{"formula": "Cd3ZnS2Te2", "sg": "Cmm2, #35", "xc": "DFT (PBEsol)", "average electron effective mass [m_e]": 0.08}
{"formula": "Ge2SnSiO8", "sg": "P-1, #2", "xc": "DFT (PBE)", "average electron effective mass [m_e]": 0.24}
{"formula": "NaLiCu2TiSe4", "sg": "P-42m, #111", "xc": "r2SCAN meta-GGA", "average electron effective mass [m_e]": 1.36}
{"formula": "Ge2CO2", "sg": "I-4m2, #119", "case": "ultrathin sheet, 5 ML", "xc": "SCAN", "average electron effective mass [m_e]": 0.29}
{"formula": "Ga2Te2ClI", "sg": "P2/m, #10", "xc": "PBE+D3(BJ)", "remark": "doubtful", "average electron effective mass [m_e]": 0.39}
{"formula": "MoSeTe", "sg": "P3m1, #156", "case": "ultrathin sheet, 2 ML", "xc": "rev-vdW-DF2", "remark": "doubtful", "average electron effective mass [m_e]": 0.65}
{"formula": "Al3In3WO12", "sg": "R3", "xc": "r2SCAN meta-GGA", "average electron effective mass [m_e]": 0.37}
{"formula": "Mg4SnSiO8", "sg": "F-43m, #216", "xc": "DFT-LDA", "average electron effective mass [m_e]": 0.34}
{"formula": "MgGeP2", "sg": "I-42d, #122", "xc": "vdW-DF-cx", "remark": "doubtful", "average electron effective mass [m_e]": 0.42}
{"formula": "WMo3Te5Se3", "sg": "Pm, #6", "xc": "LAK", "remark": "doubtful", "average electron effective mass [m_e]": 0.58}
{"formula": "SrCaSn2O6", "sg": "Fm-3m", "xc": "DFT (PBE)", "average electron effective mass [m_e]": 0.19}
{"formula": "1T-HfS2", "case": "ultrathin sheet, 3 ML", "xc": "DFT-LDA", "average electron effective mass [m_e]": 0.42}
{"formula": "GaAlTeO6", "sg": "P-42_1m, #113", "xc": "r2SCAN meta-GGA", "average electron effective mass [m_e]": 0.34}
{"formula": "BN", "sg": "P-6m2, #187", "case": "ultrathin sheet, 4 ML", "xc": "GLLB-SC", "average electron effective mass [m_e]": 0.55}
{"formula": "Zn3AlGaO6", "sg": "Pm", "xc": "DFT-LDA", "average electron effective mass [m_e]": 0.24}
{"formula": "rock-salt LiCl", "sg": "Fm-3m, #225", "xc": "DFT (PBE)", "average electron effective mass [m_e]": 0.47}
{"formula": "Mg4Ge2SnSiN8", "sg": "P1", "xc": "DFT (PBEsol)", "average electron effective mass [m_e]": 0.26}
{"formula": "Sb4Ga2Se6Te3", "sg": "Cm", "case": "sheet, 2 layers", "xc": "PBE+D3(BJ)", "remark": "doubtful: the gap is so narrow that the bands may be inverted", "average electron effective mass [m_e]": 0.37}
{"formula": "SnO2", "sg": "P63mc", "case": "sheet, 1 layer", "xc": "rev-vdW-DF2", "average electron effective mass [m_e]": 0.35}
{"formula": "W2MoS4Se2", "sg": "Cm, #8", "xc": "r2SCAN+D3(BJ)", "remark": "doubtful", "average electron effective mass [m_e]": 0.62}
{"formula": "Sn3SiS8", "sg": "C2, #5", "xc": "revPBE", "average electron effective mass [m_e]": 0.62}
{"formula": "Sr2HfSnO6", "sg": "Pmna, #53", "xc": "DFT (PBEsol)", "average electron effective mass [m_e]": 0.39}
{"formula": "Mo2S3Te", "sg": "Cm, #8", "xc": "PBE+D3(BJ)", "remark": "doubtful", "average electron effective mass [m_e]": 0.62}
{"formula": "β-quartz GeO2", "xc": "DFT (PBE)", "average electron effective mass [m_e]": 0.38}